Calculated properties

compound & space group & theory & result \\
\hline
NbVO$_{5}$ & Pmn2$_{1}$ & PBEsol & shear modulus (Hill average) 44.90 GPa; Young's modulus (Hill average) 120.5 GPa; Poisson's ratio (Hill average) 0.342 \\
FeAg$_{4}$Pd$_{2}$Cu$_{2}$ & Cm & EAM (force field) & shear modulus (Hill average) 39.15 GPa; Young's modulus (Hill average) 106.5 GPa; highest zone-centre vibration of the computed cell 206.3 cm⁻¹; energy of mixing from FePd6Cu2 and FeAg6Cu2 in the Fmmm structure 38.80 meV/atom; Poisson's ratio (Hill average) 0.360; longitudinal speed of sound in a polycrystal 4.186 km/s \\
In3GaN4 & I-42m & MACE-MPA-0 (machine-learned potential) & shear modulus (Hill average) 56.22 GPa; Young's modulus (Hill average) 147.1 GPa; elastic constant C11 171.9 GPa; elastic constant C12 105.5 GPa; elastic constant C13 105.7 GPa; elastic constant C33 171.8 GPa \\
Ni$_{2}$AuIn & I-4m2 & MACE-MPA-0 (machine-learned potential) & shear modulus (Hill average) 33.17 GPa; Young's modulus (Hill average) 91.99 GPa; elastic constant C11 152.9 GPa; elastic constant C12 137.5 GPa; elastic constant C13 115.3 GPa; elastic constant C33 176.2 GPa \\
Zn$_{2}$Ge$_{2}$SbAs$_{3}$ & C2 & PBEsol & shear modulus (Hill average) 35.63 GPa; Young's modulus (Hill average) 89.99 GPa; highest zone-centre vibration of the computed cell 259.8 cm⁻¹; energy of mixing from ZnGeAs2 and ZnGeSb2 in the I-42d structure 14.15 meV/atom; Poisson's ratio (Hill average) 0.263; longitudinal speed of sound in a polycrystal 4.515 km/s \\
CaRh$_{2}$GaSi & P4/nmm & MACE-MPA-0 (machine-learned potential) & shear modulus (Hill average) 35.84 GPa; Young's modulus (Hill average) 96.94 GPa; elastic constant C11 155.4 GPa; elastic constant C12 65.85 GPa; elastic constant C13 98.32 GPa; elastic constant C33 156.3 GPa \\
Ti$_{4}$TaN$_{4}$ & I4/m & MACE-MPA-0 (machine-learned potential) & shear modulus (Hill average) 141.6 GPa; Young's modulus (Hill average) 354.4 GPa; elastic constant C11 444.2 GPa; elastic constant C12 144.5 GPa; elastic constant C13 124.2 GPa; elastic constant C33 464.0 GPa \\
Ti$_{3}$Ir$_{2}$NiGa$_{2}$Si & Amm2 & r2SCAN & shear modulus (Hill average) 97.14 GPa; Young's modulus (Hill average) 249.8 GPa; energy of mixing from Ti3Ir2NiGa3 and Ti3Ir2NiSi3 in the P-62m structure -20.81 meV/atom; Poisson's ratio (Hill average) 0.286; longitudinal speed of sound in a polycrystal 5.766 km/s; transverse speed of sound in a polycrystal 3.157 km/s \\
Co$_{2}$PdNi$_{4}$ & R3m & SevenNet-l3i5 (machine-learned potential) & shear modulus (Hill average) 87.75 GPa; Young's modulus (Hill average) 235.3 GPa; elastic constant C11 397.9 GPa; elastic constant C12 201.2 GPa; elastic constant C13 144.4 GPa; elastic constant C33 444.3 GPa \\
La$_{6}$CuAuAl$_{6}$Si$_{4}$ & P-62m & PET-OMat-S (machine-learned potential) & shear modulus (Hill average) 37.07 GPa; Young's modulus (Hill average) 94.93 GPa; elastic constant C11 99.19 GPa; elastic constant C12 51.44 GPa; elastic constant C13 54.76 GPa; elastic constant C33 135.3 GPa \\
CdSnAsSb & Cc & PBEsol & shear modulus (Hill average) 20.08 GPa; Young's modulus (Hill average) 52.91 GPa; Poisson's ratio (Hill average) 0.318; longitudinal speed of sound in a polycrystal 3.618 km/s; transverse speed of sound in a polycrystal 1.871 km/s; elastic Debye temperature 198.6 K \\
W2Cu3Pt9Ni2 & Fmm2 & MACE-MPA-0 (machine-learned potential) & shear modulus (Hill average) 82.83 GPa; Young's modulus (Hill average) 222.8 GPa; highest zone-centre vibration of the computed cell 210.4 cm⁻¹; energy of mixing from WPt6Ni and WCu6Ni in the P4/mmm structure -53.26 meV/atom; Poisson's ratio (Hill average) 0.345; longitudinal speed of sound in a polycrystal 4.466 km/s \\
Pt$_{2}$Al & Pnma & PET-OMat-S (machine-learned potential) & shear modulus (Hill average) 67.66 GPa; Young's modulus (Hill average) 182.4 GPa; Poisson's ratio (Hill average) 0.348; longitudinal speed of sound in a polycrystal 4.327 km/s; transverse speed of sound in a polycrystal 2.091 km/s; elastic Debye temperature 284.2 K \\
Ta4Ru & I4/m & PET-MAD-S 1.6 (machine-learned potential) & shear modulus (Hill average) 83.34 GPa; Young's modulus (Hill average) 214.8 GPa; elastic constant C11 273.4 GPa; elastic constant C12 98.91 GPa; elastic constant C13 125.1 GPa; elastic constant C33 280.7 GPa \\
Mn$_{2}$Fe$_{2}$Co$_{3}$ & Imm2 & MACE-MPA-0 (machine-learned potential) & shear modulus (Hill average) 76.86 GPa; Young's modulus (Hill average) 188.6 GPa; Poisson's ratio (Hill average) 0.227; longitudinal speed of sound in a polycrystal 5.044 km/s; transverse speed of sound in a polycrystal 2.997 km/s; elastic Debye temperature 443.7 K \\
Sr$_{2}$Pd$_{3}$AuSnGe$_{3}$ & Cm & PET-OMAD-S (machine-learned potential) & shear modulus (Hill average) 25.55 GPa; Young's modulus (Hill average) 69.71 GPa; highest zone-centre vibration of the computed cell 216.4 cm⁻¹; energy of mixing from Sr2Pd4SnGe3 and Sr2Au4SnGe3 in the P-4m2 structure 1.635 meV/atom; Poisson's ratio (Hill average) 0.364; longitudinal speed of sound in a polycrystal 3.793 km/s \\
YScPd$_{2}$ & Immm & PET-OMAD-S (machine-learned potential) & shear modulus (Hill average) 25.47 GPa; Young's modulus (Hill average) 70.43 GPa; elastic constant C11 134.8 GPa; elastic constant C12 82.89 GPa; elastic constant C44 25.15 GPa; Poisson's ratio (Hill average) 0.383 \\
Nb$_{3}$Ti$_{5}$C$_{8}$ & R3m & MACE-MPA-0 (machine-learned potential) & shear modulus (Hill average) 193.2 GPa; Young's modulus (Hill average) 473.3 GPa; elastic constant C11 529.7 GPa; elastic constant C12 149.5 GPa; elastic constant C13 177.7 GPa; elastic constant C33 512.8 GPa \\
ZnHg3S2Se2 & C2 & PBEsol & shear modulus (Hill average) 18.07 GPa; Young's modulus (Hill average) 49.18 GPa; highest zone-centre vibration of the computed cell 290.1 cm⁻¹; energy of mixing from Hg2SSe and Zn2SSe in the I-42d structure 7.335 meV/atom; Poisson's ratio (Hill average) 0.361; longitudinal speed of sound in a polycrystal 3.380 km/s \\
La$_{6}$PtSe$_{5}$ & C2/m & PET-OMat-S (machine-learned potential) & shear modulus (Hill average) 28.11 GPa; Young's modulus (Hill average) 73.53 GPa; Poisson's ratio (Hill average) 0.308; longitudinal speed of sound in a polycrystal 3.835 km/s; transverse speed of sound in a polycrystal 2.020 km/s; elastic Debye temperature 219.9 K \\
1T-ZrS$_{2}$ & P-3m1 & PET-OMat-S+D3(BJ) (machine-learned potential) & shear modulus (Hill average) 27.53 GPa; Young's modulus (Hill average) 67.56 GPa; elastic constant C11 126.8 GPa; elastic constant C12 28.78 GPa; elastic constant C13 11.42 GPa; elastic constant C33 52.85 GPa \\
Mg$_{2}$In$_{3}$ & R-3m & PET-MAD-S 1.6 (machine-learned potential) & shear modulus (Hill average) 12.75 GPa; Young's modulus (Hill average) 34.67 GPa; elastic constant C11 55.86 GPa; elastic constant C12 28.48 GPa; elastic constant C13 34.80 GPa; elastic constant C33 64.77 GPa \\
TaW$_{2}$Mo & Fm-3m & PET-OMAD-S (machine-learned potential) & shear modulus (Hill average) 94.99 GPa; Young's modulus (Hill average) 254.0 GPa; elastic constant C11 397.8 GPa; elastic constant C12 190.8 GPa; elastic constant C44 89.71 GPa; Poisson's ratio (Hill average) 0.337 \\
Hf3TaSiGe & Aem2 & PET-MAD-S 1.6 (machine-learned potential) & shear modulus (Hill average) 91.49 GPa; Young's modulus (Hill average) 225.2 GPa; Poisson's ratio (Hill average) 0.231; longitudinal speed of sound in a polycrystal 4.572 km/s; transverse speed of sound in a polycrystal 2.705 km/s; elastic Debye temperature 339.9 K \\